ωB97M(2)//PBE0-D3(BJ) gives gaseous WO2 an energy of the triplet relative to the broken-symmetry singlet of 24.8 kJ/mol.

PBE0-D3(BJ) gives gaseous TaCl3 (remark: a ground state's spin is unsure) an energy of the triplet relative to the broken-symmetry singlet of -4.2 kJ/mol.